Calculated properties

Task: estimate the RPBE//r2SCAN+rVV10 result for the reaction PH3(g) → PH2* + H* (dissociative adsorption) at the two atoms of one dimer (bare Si and bare Si) on adsorbate-free Si(001)-(2×1) strained biaxially by +1.5% in the surface plane (2.44 nm² supercell) (remark: not checked against measurements).
Answer: pre-reaction adsorption energy, negative when bound -0.73 eV and reaction energy ΔE, separated reactants → product -1.80 eV

Q: What does r2SCAN+rVV10 give for the etch step (*O)SiF3 + MeOH(g) → *OH + SiF3(OCH3)(g) (MeOH breaking the last Si-O back bond; once the site has reacted with 1 HF) on α-quartz SiO2(0001) with a geminal silanol density of 9.7 nm⁻² (cell area 1.44 nm²) (remark: not checked against measurements)?
A: The initial-state adsorption energy Ead (negative for binding) is -0.69 eV, the relative energy of the separated products (separated reactants = 0) is 0.35 eV, the ΔEr for the most favorable site identified (isolated reactants → isolated products) is 0.12 eV and the reaction energy from separated reactants to adsorbed products is -0.09 eV.